Simulation summary

Formula, Space group, System, Method, Result
Co2Cu2Ni, C2/m, -, PET-OMat-S (machine-learned potential), G_Hill 71.12 GPa; modulus of elasticity (Hill average) 187.6 GPa; ω_max(Γ) of the simulation cell 265.6 1/cm; alloy formation enthalpy from the I4/m parent compounds Co4Ni and Cu4Ni 98.45 meV/atom; Voigt-Reuss-Hill Poisson ratio ν_VRH 0.319; polycrystalline longitudinal elastic wave velocity vl 5.449 km s⁻¹
La2RhZn3, Pmm2, -, HISS, DOS within ~0.4 eV of EF 0.596 states/eV per atom
Zr2Al4C5, C2/m, "In on the Al site (InAl) (site 1 of 2), sublattice concentration 1/12", DFT (r2SCAN), cell parameter a 5.830 angstrom; lattice parameter b 3.366 angstrom; lattice constant c 13.90 angstrom; average distance from the impurity site to the 4 nearest atoms 2.195 angstrom; change in average atomic volume 2.228 %
Al2Co3Mo, P4/mmm, -, hybrid DFT (HSE06), DOS within ~0.2 eV of EF 0.183 states/eV per atom
K3CoN6O12, Fm-3, "neutral K vacancy (site 2 of 2), 44-atom cell", DFT (r2SCAN), mean radial displacement of the defect's first coordination shell (positive outward) 0.134 angstrom; largest displacement of a host atom 0.207 angstrom
HgMgTeSe, Pm, -, DFT (PBEsol), polycrystalline longitudinal elastic wave velocity vl 3.221 km s⁻¹; transverse elastic wave velocity in the polycrystal 1.509 km s⁻¹; θD from elastic constants 161.7 K
ScCaS2, R-3m, "neutral Sc monovacancy (VSc), simulation box of 28 atoms", DFT (LDA), DOS within ~0.4 eV of EF 0.350 states/eV per atom
AuScBa, P4/nmm, "(100) surface, film thickness 9.6 Å", r2SCAN+D3(BJ)-ATM, theoretical bandgap 0.00 eV